Task: estimate the rVV10 result for Ga6Hf2La3Sc (Cmmm) (remark: doubtful: it includes the strain energy of another functional's geometry).
Answer: LaScGa2–LaHfGa2 mixing energy (P4/mmm endmembers as reference) -0.391 meV atom⁻¹